First-principles data

r2SCAN+rVV10 run on C₁₁H₁₉NO₈ (space group P2₁) finished: ΔE_f = -0.50 eV atom⁻¹
r2SCAN run on TlCuUS4 (space group P21/m) finished: ΔE_f = -0.96 eV atom⁻¹
r2SCAN run on SrSbO2F (space group P21/m) finished: ΔE_f = -2.62 eV atom⁻¹
r2SCAN run on Ag2Cu2TeO6 (space group C2/m) finished: ΔE_f = -0.71 eV atom⁻¹
r2SCAN run on PtScP (space group P2₁/m) finished: ΔE_f = -1.35 eV atom⁻¹
r2SCAN+rVV10 run on Na2HfGeTe4 (space group P2/m) finished: ΔE_f = -0.82 eV atom⁻¹
r2SCAN run on KV2O4(IO3)3 (space group Ima2) finished: ΔE_f = -1.26 eV atom⁻¹
r2SCAN run on Pd₂MgSc (space group Fm3̄m) finished: ΔE_f = -0.83 eV atom⁻¹